{"compound": "yttrium aluminum selenide Y₂Al₂Se", "space_group": "R3̄m", "method": "TM", "atomic volume [Å³/atom]": 22.6}
{"compound": "VTi₂C₂Si", "space_group": "P3m1", "method": "r2SCAN+SOC", "atomic volume [Å³/atom]": 11.4}
{"compound": "scandium platinum phosphide ScPtP", "space_group": "F4̄3m", "method": "DFT-r2SCAN", "calculated smallest direct gap [eV]": 0.323}
{"compound": "Cs2Na3LiSbAs", "space_group": "Pm", "method": "PET-OMat-S (machine-learned potential)", "lowest Γ-point phonon frequency excluding acoustic modes (imaginary reported as negative) [cm⁻¹]": 28.69}
{"compound": "mercury copper selenide HgCuSe₂", "space_group": "P3m1", "method": "DFT-r2SCAN", "remark": "without LO-TO splitting", "maximum zone-center phonon frequency (no LO-TO splitting) [cm⁻¹]": 202}
{"compound": "barium strontium zinc arsenide BaSrZnAs₂", "space_group": "Cmc2₁", "method": "DFT-PBEsol", "E_form [eV atom⁻¹]": -0.98}
{"compound": "copper aluminum gallium germanide Cu₄Al₃GaGe₄", "space_group": "I4mm", "method": "DFT-HSE06", "E_form [eV atom⁻¹]": 0.01}
{"compound": "Si3GeO8", "space_group": "Cc", "method": "DFT-r2SCAN", "max. Γ phonon freq. (computed cell) [cm⁻¹]": 1189, "SiO₂–GeO₂ mixing energy (C2/c endmembers as reference) [meV atom⁻¹]": 6.835}
{"compound": "OsRbCsO₂F₄", "space_group": "Cm", "system": "+3% biaxial strain in the (001) plane, other dimensions held", "method": "DFT-PBEsol", "strain-induced change in total energy [meV atom⁻¹]": 5.475, "⟨σ∥⟩ (tension positive) [GPa]": 1.514}
{"compound": "Ge₈S₃SeTe₄", "space_group": "R3̄m", "method": "DFT-r2SCAN", "atomic volume [Å³/atom]": 23.4}
{"compound": "MgBeHg2Te4", "space_group": "I-42m", "method": "DFT-PBEsol", "remark": "doubtful", "one-third of the trace of the high-frequency dielectric tensor": 10.40, "long-wavelength refractive index n∞ averaged over polarisation directions": 3.225}
{"compound": "Hf2Ti3NbN6", "space_group": "P-3m1", "method": "DFT-PBEsol", "E_form [eV atom⁻¹]": -1.77}
{"compound": "VAg₃S₂Se₂", "space_group": "Cmm2", "system": "on the lattice of Na3VS2Se2", "method": "DFT-PBEsol", "lowest Γ-point phonon frequency excluding acoustic modes (imaginary reported as negative) [cm⁻¹]": -81.35}
{"compound": "MgZrGa6", "space_group": "P4/mmm", "method": "DFT-r2SCAN", "electrical resistivity at 300 K [μΩ cm]": 20.7}
{"compound": "RbVBr3", "space_group": "P63/mmc", "method": "DFT (LDA)", "remark": "not the ground state", "largest local magnetic moment (spin contribution) [Bohr magnetons]": 2.748, "expt.": "ordered moment = 1.53 μB (for V, neutron diffraction)"}
{"compound": "La2FeZnO6", "space_group": "R-3", "system": "at 5 GPa", "method": "DFT-PBEsol", "(V − V0)/V0 [%]": -2.619}